DFT results

formula	case	functional	remark	initial-state O 1s binding-energy shift (relative to its element's mean in the defect-free film) [eV]	initial-state O 1s binding-energy shift (relative to the same atom without the defect) [eV]
InGaZnO4 (amorphous, low density, 5.24 g/cm³)	O atom (bonded to 1 In and 2 Ga; 3.09 Å from the defect) at interstitial H (charge +1; as a hydroxyl; nearest metals In at 2.6 Å, Zn at 2.7 Å, Zn at 2.7 Å, Zn at 2.7 Å and Ga at 3.3 Å)	r2SCAN	not checked against measurements; a learned potential made the glass; without the cell's charged background, about 0.2 eV higher per unit of positive charge; with the core hole its sign may differ	0.47	0.23